Calculated properties

crystal, symmetry, system, functional, remark, result
sphalerite (SZn), -, -, r2SCAN, -, LTC in the direction of easiest heat flow at 300 K from the phonon Boltzmann equation at the r2SCAN level 35.96 W/m·K
ordered Sn0.5Ge0.5Te, "Pm, monoclinic", -, r²SCAN+rVV10, -, LTC in the direction of easiest heat flow at 300 K from the phonon Boltzmann equation at the r2SCAN level 2.93 W/m·K
CuCd2InS4, I-42m, -, r²SCAN+rVV10, -, LTC in the direction of easiest heat flow at 300 K from the phonon Boltzmann equation at the r2SCAN level 7.63 W/m·K
CsCa(CO3)F, P-62m, -, r2SCAN, -, LTC in the direction of easiest heat flow at 300 K from the phonon Boltzmann equation at the r2SCAN level 2.18 W/m·K
Cu2InAlS4, I-4, -, r2SCAN, -, LTC in the direction of easiest heat flow at 300 K from the phonon Boltzmann equation at the r2SCAN level 6.47 W/m·K
EuAl2S4, Fddd, temperature: 300, r2SCAN, without scattering by spins, "LTC in the direction of easiest heat flow at 300 K from the phonon Boltzmann equation at the r2SCAN level 3.79 W/m·K; Tr(κL)/3 of the isotopically pure material at 300 K (BTE, r2SCAN functional) 2.90 W/m·K; κ_lat along the a axis at 300 K from the phonon Boltzmann equation in r2SCAN 3.79 W/m·K; lattice thermal conductivity along the b axis at 300 K (BTE, r2SCAN) 1.97 W/m·K; lattice thermal conductivity κL in the c direction at 300 K from the phonon BTE with the r2SCAN functional 2.90 W/m·K"
Mg2CdSe3, Cc, -, r2SCAN, -, LTC in the direction of easiest heat flow at 300 K from the phonon Boltzmann equation at the r2SCAN level 6.45 W/m·K; r2SCAN isotope effect P = (κ_pure − κ_nat)/κ_nat on the lattice thermal conductivity at 300 K 2.71 %
chalcopyrite AgGaSe2, -, -, r2SCAN, -, LTC in the direction of easiest heat flow at 300 K from the phonon Boltzmann equation at the r2SCAN level 0.86 W/m·K
NaS2Y, "R-3m, rhombohedral", -, r2SCAN, -, LTC in the direction of easiest heat flow at 300 K from the phonon Boltzmann equation at the r2SCAN level 5.90 W/m·K
Cu2InAlTe4, I-4, -, r²SCAN+rVV10, -, LTC in the direction of easiest heat flow at 300 K from the phonon Boltzmann equation at the r2SCAN level 8.49 W/m·K
In6O13Ti2, "R-3, rhombohedral", -, r2SCAN, -, LTC in the direction of easiest heat flow at 300 K from the phonon Boltzmann equation at the r2SCAN level 4.74 W/m·K
zinc-blende AlP, -, -, r2SCAN, -, LTC in the direction of easiest heat flow at 300 K from the phonon Boltzmann equation at the r2SCAN level 106.44 W/m·K
Al4CdO7, "C2/c, monoclinic", -, r2SCAN, -, LTC in the direction of easiest heat flow at 300 K from the phonon Boltzmann equation at the r2SCAN level 10.27 W/m·K
O12Te3W, "P-1, triclinic", -, r²SCAN+rVV10, -, LTC in the direction of easiest heat flow at 300 K from the phonon Boltzmann equation at the r2SCAN level 41.52 W/m·K
ordered MgTe0.25Se0.5S0.25, "Pmn2_1, orthorhombic", temperature: 300, r2SCAN, -, "LTC in the direction of easiest heat flow at 300 K from the phonon Boltzmann equation at the r2SCAN level 8.63 W/m·K; Tr(κL)/3 of the isotopically pure material at 300 K (BTE, r2SCAN functional) 8.16 W/m·K; four-phonon contribution to the total scattering rate of heat-carrying phonons at 300 K (BTE, r2SCAN) 9.6 %; phonon MFP at 50% of cumulative κL at 300 K from the Boltzmann transport equation with r2SCAN 131.3 nm; κ_lat along the a axis at 300 K from the phonon Boltzmann equation in r2SCAN 7.85 W/m·K; lattice thermal conductivity along the b axis at 300 K (BTE, r2SCAN) 6.99 W/m·K"
FeSbSe, "P2_1/c, monoclinic", -, r²SCAN+rVV10, -, LTC in the direction of easiest heat flow at 300 K from the phonon Boltzmann equation at the r2SCAN level 18.07 W/m·K
sulvanite-type Cu3Se4Ta, "P-43m, cubic", -, r²SCAN+rVV10, -, LTC in the direction of easiest heat flow at 300 K from the phonon Boltzmann equation at the r2SCAN level 6.29 W/m·K
MgHgTe2, I-42d, temperature: 300, r²SCAN+rVV10, -, "LTC in the direction of easiest heat flow at 300 K from the phonon Boltzmann equation at the r2SCAN level 0.72 W/m·K; Tr(κL)/3 of the isotopically pure material at 300 K (BTE, r2SCAN functional) 0.70 W/m·K; four-phonon contribution to the total scattering rate of heat-carrying phonons at 300 K (BTE, r2SCAN) 33.4 %; phonon MFP at 50% of cumulative κL at 300 K from the Boltzmann transport equation with r2SCAN 27.7 nm; κ_lat along the a axis at 300 K from the phonon Boltzmann equation in r2SCAN 0.68 W/m·K; lattice thermal conductivity along the b axis at 300 K (BTE, r2SCAN) 0.68 W/m·K"
YZnAsO, P4/nmm, -, r²SCAN+rVV10, -, LTC in the direction of easiest heat flow at 300 K from the phonon Boltzmann equation at the r2SCAN level 7.03 W/m·K
Bi2S5Sr2, "P-3m1, trigonal", -, r²SCAN+rVV10, -, LTC in the direction of easiest heat flow at 300 K from the phonon Boltzmann equation at the r2SCAN level 3.25 W/m·K
orthorhombic N2SnZn, "Pna2_1, orthorhombic", -, r2SCAN, -, "LTC in the direction of easiest heat flow at 300 K from the phonon Boltzmann equation at the r2SCAN level 46.81 W/m·K; Tr(κL)/3 of the isotopically pure material at 300 K (BTE, r2SCAN functional) 52.86 W/m·K; four-phonon contribution to the total scattering rate of heat-carrying phonons at 300 K (BTE, r2SCAN) 5.8 %; phonon MFP at 50% of cumulative κL at 300 K from the Boltzmann transport equation with r2SCAN 266.7 nm; κ_lat along the a axis at 300 K from the phonon Boltzmann equation in r2SCAN 45.13 W/m·K; lattice thermal conductivity along the b axis at 300 K (BTE, r2SCAN) 44.19 W/m·K"
chalcopyrite CuGaTe2, "I-42d, tetragonal", -, r²SCAN+rVV10, -, LTC in the direction of easiest heat flow at 300 K from the phonon Boltzmann equation at the r2SCAN level 13.17 W/m·K
ordered Mg0.5Cd0.5SiP2, "I-4, tetragonal", -, r²SCAN+rVV10, -, LTC in the direction of easiest heat flow at 300 K from the phonon Boltzmann equation at the r2SCAN level 13.99 W/m·K
cubic CdO2, "Pa-3, cubic", -, r2SCAN, -, LTC in the direction of easiest heat flow at 300 K from the phonon Boltzmann equation at the r2SCAN level 9.78 W/m·K; r2SCAN isotope effect P = (κ_pure − κ_nat)/κ_nat on the lattice thermal conductivity at 300 K 1.8 %